{"formula": "OH-terminated α-cristobalite SiO2(101) with 4.9 OH nm⁻² as single silanols", "case": "reaction O-SiH3* + Me2NNH2 → O-SiH2(NHNMe2)* + H2 (co-reactant's ligand exchange; following O-H* + SiH3(NiPr2) → O-SiH3* + HNiPr2; the grafted Si is bonded to one O of the surface), A_cell = 1.63 nm²", "xc": "transition-state theory on r2SCAN+rVV10", "remark": "this method missed its lab check on barriers", "log_10 k(300 °C) for barrier crossing by the adsorbed reactant (k in s⁻¹)": -0.3, "log_10 k(400 °C) for barrier crossing by the adsorbed reactant (k in s⁻¹)": 1.4}